DD-r2SCAN run on HfZrO4 (space group #7), Hf-site Rh, spin-polarized, total moment 1 μB at charge state -2 and 0 μB at charge state -3, not the lowest-energy structure but a metastable one at charge state -3 (remark: a lower electronic state was found; the host also self-traps holes; such values missed their lab check) finished: vertical emission energy if radiative (hole capture at charge -3) = 3.76 eV
r2SCAN+rVV10//rev-vdW-DF2 run on O2* dissociation to 2 O* on CO/Ru(0001) at a coverage of 9.8 CO/nm², surface cell area 1.02 nm² (remark: the same calculation in rev-vdW-DF2 missed its lab check on clean surfaces' barriers) finished: activation barrier from the adsorbed reactant = 0.15 eV, reverse activation barrier from the separately adsorbed products = 3.59 eV